First-principles data

InAl₃P₄ (P4̄3m, cubic), Pt incorporated on the Al sublattice, ordered phase of the alloy by HSE06 hybrid DFT => distance from the Pt atom to its nearest neighbour, P (charge +1) 2.34 Å, displacement of the Pt atom from the lattice site (charge +1) 0.06 Å, distance from the Pt atom to its nearest neighbour, P (charge 0) 2.34 Å, displacement of the Pt atom from the lattice site (charge 0) 0.11 Å, distance from the Pt atom to its nearest neighbour, P (charge -1) 2.35 Å, displacement of the Pt atom from the lattice site (charge -1) 0.01 Å